First-principles data

Cu3Sn4 (C2/m, no. 12), +1.12% shear strain between [100] and [010]
functional: PBEsol
lowest optical-branch frequency at the BZ center (negative for an imaginary mode): 67.60 cm⁻¹

B2 NiMn (Pm-3m, no. 221), +1.6% uniaxial strain along [110]
functional: HSEsol
lowest optical-branch frequency at the BZ center (negative for an imaginary mode): 254.0 cm⁻¹